* trigonal WMoSeTe3 [P3m1], neutral O at an interstitial site, 24-atom supercell, elemental reference states: rev-vdW-DF2 energy of formation -0.88 eV
* TiPtSi [Pnma], neutral Pt-on-Ti antisite, 24-atom cell, from the pure elements: MACE-MPA-0+D3(BJ) (machine-learned potential) energy of formation 1.83 eV
* cubic ordered Mg0.25Zn0.75O [Pm-3m], neutral Zn-on-Mg antisite defect, 32-atom supercell, elemental reference states: PBE+D4 energy of formation 2.69 eV
* defect chalcopyrite CdGa2Te4, neutral Te vacancy, 35-atom supercell, elemental reference states: DFT-PBEsol energy of formation 2.06 eV
* rhombohedral SnCdSeTe [R3m], neutral Se vacancy, 28-atom supercell, elemental reference states: PET-OMat-S (machine-learned potential) energy of formation 2.00 eV
* CrOCl, neutral Cl vacancy in a sheet, 24-atom supercell, elemental reference states: DFT (LDA) (remark: doubtful: it includes the strain energy of another functional's geometry) energy of formation 3.15 eV
* pyrite-type RuTe2, neutral O at an interstitial site, 24-atom supercell, Te-rich conditions: rSCAN (remark: doubtful: it includes the strain energy of another functional's geometry) energy of formation 0.63 eV
* Hf4SeS3Te4, neutral Te vacancy (site 2 of 2) in a sheet, 36-atom cell, from the pure elements: DFT-PBE (remark: doubtful: it includes the strain energy of another functional's geometry) energy of formation 2.11 eV
* CuPt-ordered In0.5Al0.5P [R3m], neutral P-on-Al antisite defect, 28-atom supercell, elemental reference states: optB88-vdW (remark: doubtful: it includes the strain energy of another functional's geometry) energy of formation 3.05 eV
* orthorhombic Ba3ZrTi2O9 [Cmm2], neutral O vacancy (next to 1 Ti), 30-atom supercell, elemental reference states: SevenNet-0+D3(BJ) (machine-learned potential) energy of formation 5.35 eV
* trigonal TiSnSe4 [P-3m1], neutral Ti-on-Sn antisite defect, 24-atom supercell, elemental reference states: DFT (LDA) (remark: doubtful: it includes the strain energy of another functional's geometry) energy of formation -2.08 eV
* monoclinic CaGa4O7 [C2/c], neutral O vacancy (site 3 of 4), 24-atom supercell, elemental reference states: MACE-MPA-0 (machine-learned potential) energy of formation 4.53 eV
* trigonal ordered ZrS1.5Se0.5 [P3m1], neutral native Zr interstitial, 24-atom supercell, elemental reference states: PBE+D3(BJ) energy of formation -4.38 eV
* trigonal In3GaAl2N6 [P3m1], neutral Ga-on-Al antisite defect (site 1 of 2), 36-atom supercell, elemental reference states: DFT-PBEsol energy of formation 1.63 eV
* ZrTaIr2Si2 [Pmn21], neutral Ir vacancy (site 2 of 2), 24-atom cell, from the pure elements: r²SCAN+rVV10 (remark: doubtful: it includes the strain energy of another functional's geometry) energy of formation 3.21 eV
* monoclinic ordered TiSi0.5Ge0.5 [P2/m], neutral Ti vacancy, 24-atom supercell, elemental reference states: MACE-MPA-0 (machine-learned potential) energy of formation 1.42 eV